Calculated properties

Calculations on free-standing GeO2(110) (α-PbO2-type parent phase, Pbcn, No. 60, thickness of 2 cation layers) (indexed on a 4.3 × 5.3 × 4.8 Å cell, bare) with r2SCAN+rVV10 (remark: not checked against measurements) yield a mean bond length of O bound to 2 cations (at the surface) of 1.80 Å, a mean Bader charge of O bound to 2 cations (at the surface) of -1.20 e, a mean bond length of O bound to 3 cations (at the surface) of 1.89 Å and a mean Bader charge of O bound to 3 cations (at the surface) of -1.27 e.